compound	space group	case	theory	remark	result	measured
Bi2Sb2SeS3Te2	Pm	sheet, 1 layer	HSE06@PBE	-	calculated E_gap 1.55 eV	-
tetragonal TiNiSi	P4/nmm	-	PBE	-	cell length a 3.608 angstrom; length of lattice vector c 6.207 angstrom; ρ 5.533 g/cm3; average nearest-neighbor distance ⟨dNN⟩ 2.436 angstrom; minimum distance between any two atoms 2.356 angstrom	-
hexagonal barium titanate	-	-	PBE	-	cell length a 5.763 angstrom; length of lattice vector c 14.05 angstrom	a = 5.735, c = 14.05 Å (hexagonal)
monoclinic silica (SiO2)	Cc	(010) slab, thickness t = 4.4 Å	LDA	-	IP 8.64 eV	SiO2 (amorphous): ionisation energy 9.4 eV
monoclinic MgSn2Pb2Se3Te2	Cm	-	mBJ	-	directional harmonic mean hole mass ⟨1/mh*⟩⁻¹ 0.180 m₀	-
orthorhombic ordered Sn0.5Si0.375Ge0.125O2	Immm	-	MACE-MPA-0 (machine-learned potential)	-	ΔEf -2.07 eV atom⁻¹	-
Pb3Bi5SbTe12	-	two-dimensional crystal	PBE	-	CBM depth below vacuum 4.42 eV	-
La2OSeS	Pmn21	-	PBEsol	-	mean nearest-neighbour (NN) distance of selenium for a coordination number of 3 3.027 angstrom	-
Mg2Sn2As3	R3m	(11-20) surface, 10.1 Å film	PBEsol	-	electronic density of states near the Fermi level (within about 0.2 eV) 0.158 states/eV per atom	-
Li2CaSi	P4/mmm	-	PBE	-	volume 20.9 Å3/atom	-
rhombohedral Bi2RuFeO6	R3	neutral Bi vacancy defect (site 1 of 2), supercell size: 30 atoms	PBE	not the ground state; doubtful	electronic density of states near the Fermi level (within about 0.4 eV) 0.513 states/eV per atom; electron spin polarization in an energy window around EF 11.63 %; net spin magnetization integrated over the cell 8.714 Bohr magnetons; largest local spin magnetic moment μ_spin 3.552 Bohr magnetons	-
hexagonal dihafnium sulfide (Hf2S)	P6_3/mmc	neutral S vacancy defect, 24-atom simulation cell, S-rich chemical potentials	PBE	-	E_form 4.08 eV	-